Computed values

bcc Ta; DFT (PBE); density of electronic states g(E) within roughly 0.4 eV on either side of the Fermi level 1.321 states/eV per atom
SnGeSe2 (Cm); DFT-LDA; calculated VBM–CBM gap 0.24 eV
Cu₂Ni₂RhCo (P3m1), 1/1 SL; DFT (PBEsol); heat of formation 0.09 eV atom⁻¹
ordered Sn₀.₅Ge₀.₅O₂ (P4̄2₁m); MACE-MPA-0+D3(BJ) (machine-learned potential); V/N 10.9 Å³ per atom
Ta3Sn (Pm-3n); SCAN (remark: doubtful: it includes the strain energy of another functional's geometry); heat of formation -0.09 eV atom⁻¹
ordered In₀.₅Ga₀.₂₅Al₀.₂₅As₀.₅P₀.₅ (Pmm2), 1/1 SL; SevenNet-0 (machine-learned potential); V/N 24.8 Å³ per atom
Sn₃HfSe₈ (R3̄m); r2SCAN meta-GGA; V/N 27.0 Å³ per atom
Sn₂Pd₂AuCuAg₂ (Pm), 1/1 SL; MACE-MPA-0 (machine-learned potential) (remark: doubtful: it relaxed to a cell whose proportions differ from the given one's by over 8%); polycrystalline shear modulus in the Voigt-Reuss-Hill approximation 20.00 GPa; VRH Young's modulus 56.08 GPa; highest zone-center phonon frequency of the computed cell 152.0 1/cm; Hill-averaged Poisson ratio 0.402; longitudinal sound velocity vl (polycrystalline) 3.337 km/s; shear sound speed (polycrystalline) 1.351 km/s
SnNi3 (Pmmn); DFT-LDA; heat of formation -0.18 eV atom⁻¹ [experiment: SnNi3 (P63/mmc): formation enthalpy -97.3 kJ/mol (298 K)]
CdCl₂, nanosheet, bilayer, parallel stacking, Cl above subsurface Cl; PBEsol+D3; ionization energy 8.04 eV
K4BrClI2 (P21/m), 2 + 2 superlattice; PET-OMAD-S+D3(BJ) (machine-learned potential); V/N 35.1 Å³ per atom
TaSe₂, nanosheet; MS2 (remark: doubtful: it includes the strain energy of another functional's geometry); heat of formation -0.82 eV atom⁻¹